Formula; Space group; Case; Functional; Remark; Result; experiment
EuZnSbF; -; (100) film, t ≈ 8 Å, outermost Sb atoms replaced with As; PBEsol; -; electron affinity 2.4 eV; -
rhombohedral Ba3Cu3Si2; R-3m; neutral Si vacancy defect (v(Si)), supercell size: 32 atoms; PBEsol; -; N(E) within ~0.4 eV of EF 0.501 states/eV per atom; -
hexagonal YZn2Ga (10-10) surface; P63/mmc; 11.1 Å thick; r2SCAN-L; -; N(E) within ~0.2 eV of EF 0.345 states/eV per atom; -
trigonal BaGeOsO6 (11-20) surface; P312; 10.3 Å thick; vdW-DF3-opt1; -; electron affinity 5.0 eV; -
cubic VZn7; Fm-3m; Hf-on-vanadium substitution (Hf(V)), substituted fraction x = 1/4; HSE06; -; N(E) within ~0.4 eV of EF 0.270 states/eV per atom; -
triclinic CuTa2O6 (001) surface; P-1; 17.8 Å thick; rMS-RPBEl; not the ground state; maximum local spin moment 0.679 Bohr magnetons; -
RbCrVCl6; P312; (11-20) surface, 12.4 Å film; r2SCAN; -; E_surf 0.3 J/m2; -
orthorhombic Cd2HgS3 (100) surface; Cmc21; 18.6 Å thick; HSE06; -; "average nearest-neighbor distance ⟨dNN⟩ 2.520 Å; slab thickness d between the centres of the outermost atoms 17.05 Å; shortest interatomic distance d_min 2.461 Å"; -
CoNi4Cu5; C2/m; -; PBEsol+DMFT; -; "largest lasting magnetic moment of any d shell in the paramagnetic regime 1.282 Bohr magnetons; highest instantaneous on-site magnetic moment of the d electrons 1.709 Bohr magnetons; quasiparticle mass enhancement 1/Z 2.994"; -
Ni2AuCuSn4; P-3m1; -; PBEsol; -; bulk modulus B 112 GPa; -
hexagonal Co3Al (11-20) surface; P-6m2; 6.4 Å thick; PBEsol; -; E_surf 2.3 J/m2; -
ZrPtSi2; Cmcm; (001) surface, 5.9 Å film; HISS; -; calculated band gap 0.0 eV; -
zincblende AlP; -; -; r2SCANh; -; "calculated max. energy gap near EF 2.417 eV; calculated electronic gap between occupied and empty levels 2.417 eV"; band gap = 2.45 eV (300 K)
tetragonal NpCuPO (100) surface; P4/nmm; 3.7 Å thick; PBEsol; -; workfunction 4.1 eV; -
SnSSe; C2/m; -; rVV10; -; formation energy -0.4 eV/atom; -
orthorhombic ordered Sc0.5Al0.5N; Pmm2; neutral Al vacancy defect (v(Al)) (site 1 of 3), 48-atom supercell, elemental reference states; PBEsol; -; defect formation energy 7.2 eV; -
tetragonal BaSrLa2Al4O12; I4/mmm; -; PBEsol; -; mean atomic volume 11 Å3/atom; -
hexagonal ScAl2 (11-20) surface; P6/mmm; 8.9 Å thick; mBEEF; doubtful: it includes the strain energy of another functional's geometry; E_surf 1.3 J/m2; -
rhombohedral CsInBr3; R-3; Ge-on-In substitution (Ge(In)) (site 1 of 2), substituted fraction x = 1/6; mTASK; doubtful: the moment doesn't fit the electron count, so bands are partly filled on this k-mesh; "net spin magnetization integrated over the cell 0.556 Bohr magnetons; maximum local spin moment 0.066 Bohr magnetons"; -
monoclinic Hf4GaN2; P21/m; neutral Hf vacancy defect (v(Hf)) (3-fold site), supercell size: 28 atoms; r2SCAN; -; "mean radial displacement of the defect's first coordination shell (positive outward) 0.105 Å; largest displacement magnitude among host-lattice atoms 0.274 Å"; -
Cu4ZrS4; I-42m; (001) surface, 5.3 Å film; HSE06; -; "average nearest-neighbor distance ⟨dNN⟩ 2.219 Å; slab thickness d between the centres of the outermost atoms 2.941 Å; shortest interatomic distance d_min 2.112 Å"; -
monoclinic Hf5C4N; C2/m; neutral interstitial O (O(i)), 30-atom supercell, elemental reference states; SevenNet-l3i5 (machine-learned potential); -; defect formation energy 0.7 eV; -
Ti2Pt2GaSb; I-42d; (110) surface, 10.7 Å film; r2SCAN; -; electron affinity 4.2 eV; -
orthorhombic InTaO4 (100) surface; Cmmm; 16.9 Å thick; HSE06; -; electron affinity 5.7 eV; -
tetragonal Ta2Mo (110) surface; I4/mmm; 4.5 Å thick; HSE06; -; workfunction 4.6 eV; -
Na2HOBr; P21/m; neutral H vacancy, 30-atom cell; HSE06; doubtful; calculated max. energy gap near EF 3.002 eV; -
rhombohedral Sc2In2GaN5; R3m; C-on-N substitution (C(N)) (next to 6 Sc), 6.67% C doping; PBEsol; -; "calculated max. energy gap near EF 0.678 eV; calculated electronic gap between occupied and empty levels 0.000 eV"; -
CuP4; -; (010) film, about 7 Å thick, with As for the outermost P; BEEF-vdW; -; workfunction 4.9 eV; -
WReS4; -; Se-on-S substitution (Se(S)) (site 3 of 4) in a sheet, substituted fraction x = 1/24; LDA; doubtful; workfunction 5.9 eV; -
SnSi4Ge5; R3m; neutral Ge vacancy (site 2 of 5), 30-atom cell, from the pure elements; HSE06; doubtful: it includes the strain energy of another functional's geometry; defect formation energy 3.3 eV; -
tetragonal AuCu3Al2 (001) surface; I41/amd; 23.0 Å thick; HSE12s; doubtful: it includes the strain energy of another functional's geometry; E_surf 1.6 J/m2; -
stannite Cu2ZnGeS4; I-42m; Si substituting for Ge, 1 in 5; PBEsol; -; ΔE_sub -0.8 eV; -